DFT results

Task: estimate the LAK result for a freestanding sheet of AlBN2 (remark: doubtful: it includes the strain energy of another functional's geometry).
Answer: enthalpy of mixing from the two-dimensional end members BN and AlN of the same structure type 302.8 meV atom⁻¹